Calculated properties

formula  symmetry  system  method  remark  result
Cs$_4$Cu$_2$SbBi  Amm2  neutral V$_{Cs}$ (16-fold site), 32-atom cell, chemical potentials of the pure elements  r2SCAN+D3(BJ)  -  defect formation enthalpy ΔH$_f$ 1.57 eV
orthorhombic MgSiN$_2$  -  Sb$_{Mg}$, Sb doping level: 12.5%  LDA  -  total spin moment m$_s$ of the cell 1 μ_B; largest local spin magnetic moment μ$_{spin}$ 0.724 μ_B
AlSc$_2$LaO$_6$  R3  -  vdW-DF-cx  -  CBM effective mass 3.38 m_0
Mg2B  C2/m  C substituting for B, 1 in 18  HSE06  -  DOS near E$_F$ (about ±0.4 eV) 0.254 states/eV per atom
Sc$_2$RbF$_7$  Cmmm  -  PBEsol  -  CBM effective mass 2.38 m_0
BaNb7O9  P4/mmm  -  PBEsol+DMFT  -  largest long-lived d-shell local moment in the paramagnetic state 0.129 μ_B; largest equal-time local magnetic moment of any d shell 1.580 μ_B
Mg$_2$Ba$_3$(101)  P4/mmm  d$_{slab}$ = 4.2 Å  r²SCAN  -  electron work function 2.58 eV
NiNbAs(001)  Pnma  d$_{slab}$ = 14.4 Å  HSE06  doubtful: it includes the strain energy of another functional's geometry  surface formation energy 1.99 J m-2
Ta2MoMn  P4/mmm  (110) surface, 4.4 Å film  HSE06  -  DOS near E$_F$ (about ±0.2 eV) 0.669 states/eV per atom; electron spin polarization in an energy window around E$_F$ -43.91 %; largest local spin magnetic moment μ$_{spin}$ 3.802 μ_B
β-GaSe  P6$_3$/mmc  Na$_{Se}$, 1/16 substitution  r2SCAN+D3(BJ)  -  unit-cell parameter a 3.733 Å; c lattice constant 16.30 Å; average nearest-neighbor distance at the 3-coordinate dopant site 3.082 Å; per-atom volume change ΔV/V$_0$ -0.444 %
Hg$_3$Cd$_3$S$_4$Te$_2$  P3m1  Bi$_{Te}$ (site 1 of 2), 1/6 substitution  PBEsol  -  ΔE$_{sub}$ 1.06 eV
AgAuPdLa  R3m  neutral V$_{Pd}$, 32-atom cell, chemical potentials of the pure elements  r2SCAN-L  doubtful: it includes the strain energy of another functional's geometry  defect formation enthalpy ΔH$_f$ 0.81 eV